Calculated properties

crystal	symmetry	case	theory	remark	result
SrCl2·2H2O	C2/c, no. 15	negative charge carriers (e⁻)	r²SCAN + spin-orbit coupling	-	maximum power factor per unit relaxation time (PF/τ) at 300 K 2.6 ×10¹⁰ W/(m K² s); maximum power factor per unit relaxation time (PF/τ) at 600 K 7.3 ×10¹⁰ W/(m K² s); maximum power factor per unit relaxation time (PF/τ) at 900 K 13 ×10¹⁰ W/(m K² s)
Mg3PN	P4/mbm, no. 127	negative charge carriers (e⁻)	HSE06 + spin-orbit coupling	-	max. power factor/τ (Seebeck magnitude ≥ 100 μV/K, T = 300 K) 6.0 ×10¹⁰ W/(m K² s); max. power factor/τ (Seebeck magnitude ≥ 100 μV/K, T = 600 K) 24 ×10¹⁰ W/(m K² s); max. power factor/τ (Seebeck magnitude ≥ 100 μV/K, T = 900 K) 53 ×10¹⁰ W/(m K² s)
ordered ZnTe0.25Se0.75	P-43m, no. 215	negative charge carriers (e⁻)	HSE06 + spin-orbit coupling	-	maximum power factor per unit relaxation time (PF/τ) at 300 K 1.5 ×10¹⁰ W/(m K² s); maximum power factor per unit relaxation time (PF/τ) at 600 K 4.1 ×10¹⁰ W/(m K² s); maximum power factor per unit relaxation time (PF/τ) at 900 K 7.3 ×10¹⁰ W/(m K² s)
HgGeS	Pmmn, no. 59	negative charge carriers (e⁻)	r²SCAN + spin-orbit coupling	The undoped crystal's own electrons and holes change the coefficient by 10 μV/K or more up to 10²⁰ per cm³ at 300 K, up to 10²⁰ at 600 K and up to 10²⁰ at 900 K, and the second set's often at heavier doping and lower temperature too. Those values hang on the overlap, and on giving electrons and holes the same relaxation time. r2SCAN can close a real gap. HSE06 gives these bands no gap	maximum power factor per unit relaxation time (PF/τ) at 300 K 12 ×10¹⁰ W/(m K² s); maximum power factor per unit relaxation time (PF/τ) at 600 K 38 ×10¹⁰ W/(m K² s); maximum power factor per unit relaxation time (PF/τ) at 900 K 64 ×10¹⁰ W/(m K² s)
Zn2Si2AsP3	C2	holes	HSE06 + spin-orbit coupling	-	maximum power factor per unit relaxation time (PF/τ) at 300 K 14 ×10¹⁰ W/(m K² s); maximum power factor per unit relaxation time (PF/τ) at 600 K 46 ×10¹⁰ W/(m K² s); maximum power factor per unit relaxation time (PF/τ) at 900 K 82 ×10¹⁰ W/(m K² s)
InGeO3	C2/c, no. 15	hole carriers	HSE06 + spin-orbit coupling	-	maximum power factor per unit relaxation time (PF/τ) at 300 K 8.3 ×10¹⁰ W/(m K² s); maximum power factor per unit relaxation time (PF/τ) at 600 K 14 ×10¹⁰ W/(m K² s); maximum power factor per unit relaxation time (PF/τ) at 900 K 17 ×10¹⁰ W/(m K² s)
Ag2B2SeS3	C2, no. 5	negative charge carriers (e⁻)	HSE06 + spin-orbit coupling	-	maximum power factor per unit relaxation time (PF/τ) at 300 K 4.1 ×10¹⁰ W/(m K² s); maximum power factor per unit relaxation time (PF/τ) at 600 K 15 ×10¹⁰ W/(m K² s); maximum power factor per unit relaxation time (PF/τ) at 900 K 30 ×10¹⁰ W/(m K² s)
Bi4Te5Se	C2/m	electrons	r²SCAN + spin-orbit coupling	The undoped crystal's own electrons and holes change the coefficient by 10 μV/K or more up to 10²⁰ per cm³ at 300 K, up to 10²⁰ at 600 K and up to 10²¹ at 900 K, and the second set's often at heavier doping and lower temperature too. Those values hang on the overlap, and on giving electrons and holes the same relaxation time. r2SCAN can close a real gap. HSE06 gives these bands no gap	maximum power factor per unit relaxation time (PF/τ) at 300 K 5.7 ×10¹⁰ W/(m K² s); maximum power factor per unit relaxation time (PF/τ) at 600 K 20 ×10¹⁰ W/(m K² s); maximum power factor per unit relaxation time (PF/τ) at 900 K 33 ×10¹⁰ W/(m K² s)
Ag2CuAsSe4	I-4	holes	r²SCAN + spin-orbit coupling	The undoped crystal's own electrons and holes change the coefficient by 10 μV/K or more up to 10¹⁹ per cm³ at 300 K, up to 10²⁰ at 600 K and up to 10²⁰ at 900 K, and the second set's often at heavier doping and lower temperature too. Those values, of which some even have their sign reversed, hang on the gap, and on giving electrons and holes the same relaxation time. r2SCAN can close a real gap. HSE06 gives these bands a gap of 0.41 eV	maximum power factor per unit relaxation time (PF/τ) at 300 K 12 ×10¹⁰ W/(m K² s); maximum power factor per unit relaxation time (PF/τ) at 600 K 37 ×10¹⁰ W/(m K² s); maximum power factor per unit relaxation time (PF/τ) at 900 K 55 ×10¹⁰ W/(m K² s)
InSr3P3	Pnma, no. 62	negative charge carriers (e⁻)	HSE06 + spin-orbit coupling	-	maximum power factor per unit relaxation time (PF/τ) at 300 K 6.2 ×10¹⁰ W/(m K² s); maximum power factor per unit relaxation time (PF/τ) at 600 K 18 ×10¹⁰ W/(m K² s); maximum power factor per unit relaxation time (PF/τ) at 900 K 28 ×10¹⁰ W/(m K² s)
BiLaBa2O6	C2/m, no. 12	negative charge carriers (e⁻)	r²SCAN + spin-orbit coupling	-	max. power factor/τ (Seebeck magnitude ≥ 100 μV/K, T = 300 K) 3.3 ×10¹⁰ W/(m K² s)
SmNaS2	R-3m, no. 166	negative charge carriers (e⁻)	r²SCAN + spin-orbit coupling	-	maximum power factor per unit relaxation time (PF/τ) at 300 K 12 ×10¹⁰ W/(m K² s); maximum power factor per unit relaxation time (PF/τ) at 600 K 33 ×10¹⁰ W/(m K² s); maximum power factor per unit relaxation time (PF/τ) at 900 K 60 ×10¹⁰ W/(m K² s)
HfMgF6	Fm-3m, no. 225	negative charge carriers (e⁻)	r²SCAN + spin-orbit coupling	The electrons are so heavy that they may hop rather than move in bands, which the calculation assumes	maximum power factor per unit relaxation time (PF/τ) at 300 K 12 ×10¹⁰ W/(m K² s); maximum power factor per unit relaxation time (PF/τ) at 600 K 12 ×10¹⁰ W/(m K² s); maximum power factor per unit relaxation time (PF/τ) at 900 K 11 ×10¹⁰ W/(m K² s)
TiSnO4	I-4m2	electrons	r²SCAN + spin-orbit coupling	-	maximum power factor per unit relaxation time (PF/τ) at 300 K 11 ×10¹⁰ W/(m K² s); maximum power factor per unit relaxation time (PF/τ) at 600 K 21 ×10¹⁰ W/(m K² s); maximum power factor per unit relaxation time (PF/τ) at 900 K 30 ×10¹⁰ W/(m K² s)
SrBa2SeO6	Fm-3m, no. 225	negative charge carriers (e⁻)	HSE06 + spin-orbit coupling	-	max. power factor/τ (Seebeck magnitude ≥ 100 μV/K, T = 300 K) 2.8 ×10¹⁰ W/(m K² s); max. power factor/τ (Seebeck magnitude ≥ 100 μV/K, T = 600 K) 20 ×10¹⁰ W/(m K² s)
Ga2BaAs2O7	R32, no. 155	hole carriers	r²SCAN + spin-orbit coupling	-	maximum power factor per unit relaxation time (PF/τ) at 300 K 18 ×10¹⁰ W/(m K² s); maximum power factor per unit relaxation time (PF/τ) at 600 K 23 ×10¹⁰ W/(m K² s); maximum power factor per unit relaxation time (PF/τ) at 900 K 23 ×10¹⁰ W/(m K² s)
Pb2ZrTiO6 (lead zirconate titanate 50/50)	Cm, no. 8	hole carriers	r²SCAN + spin-orbit coupling	-	maximum power factor per unit relaxation time (PF/τ) at 300 K 11 ×10¹⁰ W/(m K² s); maximum power factor per unit relaxation time (PF/τ) at 600 K 34 ×10¹⁰ W/(m K² s); maximum power factor per unit relaxation time (PF/τ) at 900 K 53 ×10¹⁰ W/(m K² s)
PtGeS	Pca21	electrons	r²SCAN + spin-orbit coupling	The undoped crystal's own electrons and holes change the coefficient by 10 μV/K or more up to 10¹⁸ per cm³ at 900 K, and the second set's often at heavier doping and lower temperature too. Those values hang on the gap, and on giving electrons and holes the same relaxation time. r2SCAN usually makes a gap too narrow. HSE06 gives these bands a gap of 1.39 eV	maximum power factor per unit relaxation time (PF/τ) at 300 K 8.1 ×10¹⁰ W/(m K² s); maximum power factor per unit relaxation time (PF/τ) at 600 K 28 ×10¹⁰ W/(m K² s); maximum power factor per unit relaxation time (PF/τ) at 900 K 54 ×10¹⁰ W/(m K² s)
chalcopyrite CuBSe2	-	hole carriers	HSE06 + spin-orbit coupling	-	maximum power factor per unit relaxation time (PF/τ) at 300 K 9.5 ×10¹⁰ W/(m K² s); maximum power factor per unit relaxation time (PF/τ) at 600 K 33 ×10¹⁰ W/(m K² s); maximum power factor per unit relaxation time (PF/τ) at 900 K 57 ×10¹⁰ W/(m K² s)
Cd2SrSb2	P-3m1, no. 164	hole carriers	HSE06 + spin-orbit coupling	-	maximum power factor per unit relaxation time (PF/τ) at 300 K 4.6 ×10¹⁰ W/(m K² s); maximum power factor per unit relaxation time (PF/τ) at 600 K 12 ×10¹⁰ W/(m K² s); maximum power factor per unit relaxation time (PF/τ) at 900 K 22 ×10¹⁰ W/(m K² s)
Hf3Sr2O8	C2/m, no. 12	negative charge carriers (e⁻)	r²SCAN + spin-orbit coupling	-	maximum power factor per unit relaxation time (PF/τ) at 300 K 11 ×10¹⁰ W/(m K² s); maximum power factor per unit relaxation time (PF/τ) at 600 K 28 ×10¹⁰ W/(m K² s); maximum power factor per unit relaxation time (PF/τ) at 900 K 45 ×10¹⁰ W/(m K² s)
Dy2O2Te	I4/mmm	holes	HSE06	-	maximum power factor per unit relaxation time (PF/τ) at 300 K 34 ×10¹⁰ W/(m K² s); maximum power factor per unit relaxation time (PF/τ) at 600 K 71 ×10¹⁰ W/(m K² s); maximum power factor per unit relaxation time (PF/τ) at 900 K 110 ×10¹⁰ W/(m K² s)
quartz-type gallium(III) phosphate	-	negative charge carriers (e⁻)	HSE06 + spin-orbit coupling	-	maximum power factor per unit relaxation time (PF/τ) at 300 K 2.9 ×10¹⁰ W/(m K² s); maximum power factor per unit relaxation time (PF/τ) at 600 K 8.2 ×10¹⁰ W/(m K² s); maximum power factor per unit relaxation time (PF/τ) at 900 K 14 ×10¹⁰ W/(m K² s)
cation-ordered orthorhombic zinc titanium nitride	-	hole carriers	HSE06 + spin-orbit coupling	-	maximum power factor per unit relaxation time (PF/τ) at 300 K 23 ×10¹⁰ W/(m K² s); maximum power factor per unit relaxation time (PF/τ) at 600 K 49 ×10¹⁰ W/(m K² s); maximum power factor per unit relaxation time (PF/τ) at 900 K 65 ×10¹⁰ W/(m K² s)